Crystal	Space group	Method	Result	expt.
ZrMnCl6	R-3	r2SCAN+U+rVV10 shifted to the HSE06 gap	refractive index at 589 nm (E ⊥ c) 2.04; refractive index for 589 nm light polarised parallel to the c-axis 2.06	-
ZnRh2Y	Fm-3m	r²SCAN	yttrium 4d occupation number per atom 2.2; mean energy of the filled yttrium 4d states measured from the Fermi level -2.65 eV; rhodium 4d occupation number per atom 8.6; mean energy of the filled rhodium 4d states measured from the Fermi level -1.97 eV; zinc 3d occupation number per atom 10; mean energy of the filled zinc 3d states measured from the Fermi level -6.74 eV	-
Fe3Ir	I4/mmm	r²SCAN	density of states at the Fermi level with spin-orbit coupling 0.70 per eV per atom; E_coh (SOC) 5.07 eV/atom	-
monoclinic iron(III) niobate	P2/c	r2SCAN+U	calculated smallest valence-to-conduction band separation at the same k-point 2.62 eV	optical gap 2.04 eV (monoclinic, powder, diffuse reflectance)